Computed values

A-site-ordered perovskite Cu3Fe4O12Y, neutral Cu monovacancy (V_Cu), 40-atom cell, from the pure elements / r2SCAN (remark: doubtful) / formation energy: 2.51 eV
B4InP5 (Cm), neutral P self-interstitial (P_i), 30-atom cell, from the pure elements / PBEsol / formation energy: 2.90 eV
Be2Hg2STe3 (Pmm2), neutral S monovacancy (V_S), 32-atom cell, from the pure elements / r2SCAN / formation energy: 1.50 eV
Ge2La2Pd (C2/m), neutral Ge on the Pd site (Ge_Pd), 30-atom cell, from the pure elements / PBEsol / formation energy: 0.61 eV
Ca2NiAgC (P4/mmm), neutral C-on-Ni antisite, 30-atom cell, from the pure elements / PET-OMat-S (machine-learned potential) / formation energy: 0.61 eV
ordered Ba0.25Ca0.75Al2 (Cm), neutral Ca self-interstitial (Ca_i), 36-atom cell, from the pure elements / HSE06 (remark: doubtful: it includes the strain energy of another functional's geometry) / formation energy: 4.05 eV
Hf2S10TiV2 (P-3m1), neutral Ti on the vanadium site (Ti_V), 45-atom cell, from the pure elements / r2SCAN (remark: doubtful: it includes the strain energy of another functional's geometry) / formation energy: -1.53 eV
Mg2Pt5Sb (Pbam), neutral Pt vacancy (site 2 of 3), 32-atom cell, from the pure elements / LDA (remark: doubtful: it includes the strain energy of another functional's geometry) / formation energy: 1.32 eV
FeMnSi2 (P4/mmm), neutral Mn on the Si site (Mn_Si), 32-atom cell, from the pure elements / r2SCAN+rVV10 (remark: doubtful: it includes the strain energy of another functional's geometry) / formation energy: -0.39 eV
SSb4SeTe4, neutral Sb monovacancy (V_Sb) (site 2 of 4) in a sheet, 20-atom cell, from the pure elements / revTPSS (remark: doubtful: it includes the strain energy of another functional's geometry) / formation energy: 1.48 eV
Sc2Te3 (P-1), neutral Cu interstitial (Cu_i), 30-atom cell, Te-rich / PET-OMat-S (machine-learned potential) / formation energy: 0.49 eV
Pb6Se3Sn2Te5 (Amm2), neutral Se on the Pb site (Se_Pb) (next to 5 Se and 1 Te), 32-atom cell, from the pure elements / r2SCAN / formation energy: 2.47 eV
AlHfLiPt (F-43m), neutral Li monovacancy (V_Li), 32-atom cell, from the pure elements / rSCAN (remark: doubtful: it includes the strain energy of another functional's geometry) / formation energy: 0.92 eV
MgPt3 (Cmmm), neutral Mg on the Pt site (Mg_Pt) (next to 2 Mg and 10 Pt), 32-atom cell, Pt-rich / r2SCAN / formation energy: 1.01 eV
AsBr2IZn3 (Pm), neutral Br monovacancy (V_Br) (3-fold site), 28-atom cell, from the pure elements / HSE06 (remark: doubtful: it includes the strain energy of another functional's geometry) / formation energy: 3.89 eV
Cu6LaPd6 (C2/m), neutral Cu monovacancy (V_Cu) (site 2 of 2), 26-atom cell, from the pure elements / BEEF-vdW (remark: doubtful: it includes the strain energy of another functional's geometry) / formation energy: 0.85 eV
Al4Co2CuNi (Amm2), neutral Cu monovacancy (V_Cu), 32-atom cell, from the pure elements / PBEsol / formation energy: 0.20 eV
Cd5S5SeZn (Cm), neutral Li interstitial (Li_i), 36-atom cell, from the pure elements / N12 (remark: doubtful: it includes the strain energy of another functional's geometry) / formation energy: 0.40 eV
Al2As5Ga6P3 (Pm), neutral P monovacancy (V_P) (site 2 of 3), 32-atom cell, from the pure elements / PBEsol+D3 (remark: doubtful: it includes the strain energy of another functional's geometry) / formation energy: 3.39 eV
ordered Cd0.75Zn0.25Te (Pm), neutral Te monovacancy (V_Te) (site 3 of 4), 32-atom cell, from the pure elements / PBEsol+D3 (remark: doubtful: it includes the strain energy of another functional's geometry) / formation energy: 2.88 eV
Y2ZnAl (P4/mmm), neutral H interstitial, 32-atom cell, from the pure elements / SOGGA (remark: doubtful: it includes the strain energy of another functional's geometry) / formation energy: -0.44 eV
PdTe8TiZr2, neutral Te monovacancy (V_Te) (site 6 of 8) in a sheet, 36-atom cell, from the pure elements / PBEsol / formation energy: 2.29 eV
Cu3In4Ni5 (P2/m), neutral Cu monovacancy (V_Cu) (next to 2 Cu, 4 In and 6 Ni), 24-atom cell, from the pure elements / r2SCAN+SOC / formation energy: 0.95 eV
N4NbW2Zr (P-6m2), neutral W on the Nb site (W_Nb), 32-atom cell, from the pure elements / r2SCAN (remark: doubtful) / formation energy: 2.65 eV